Within PBEsol on HSE06 geometries, Bi on Ge's site next to C on Ge's site in diamond-cubic Ge (Fd-3m) (at the measured lattice, charge 0, spin 1/2, about C3v symmetry, nucleus: Ge with 4 Ge at 2.45 to 2.46 Å, 5.88 Å from the atom with the most spin, mean of 3 alike) (remark: the isotropic part lacks core polarization) is found to have an a_iso(⁷³Ge) of -10.8 MHz and a uniaxial part (A∥ − A_iso)/2 of the Ge-73 hyperfine tensor of -0.30 MHz.